Calculated properties

| formula | symmetry | theory | remark | calculated band gap narrowing due to unoccupied surface states [eV] | calculated intrusion of filled surface bands into the bulk gap [eV] | calculated combined extension of occupied and unoccupied surface states into the gap [eV] |
|---|---|---|---|---|---|---|
| CdAg2GeTeSe3 | Cm, #8 | a search for surface states (r2SCAN+rVV10) | may differ on a face or cut of like energy; a learned potential puts a cut that couldn't be used 0.07 J/m² lower; a narrow gap among heavy atoms, without spin-orbit coupling | 0.00 | 0.00 | 0.00 |